crystal  symmetry  system  theory  room-temperature resistivity [μΩ-cm]
LaAg4Al2  I4/mmm  -  DFT-PBEsol  21.0
LaAuPdIn  R3m  -  DFT-r2SCAN  34.7
orthorhombic Mo2PtRh  Pmm2, #25  -  DFT-r2SCAN  11.5
tetragonal Al5IrNi2Ru2  P4mm, #99  -1.5% [100] uniaxial strain  DFT-PBEsol  12.3